At the r²SCAN, for one domain at 0 K level, orthorhombic AlO(OH) (aluminum oxyhydroxide) (Cmc2₁) shows a magnitude of the longitudinal piezoelectric coefficient d_33 along c of 0.2 pC/N.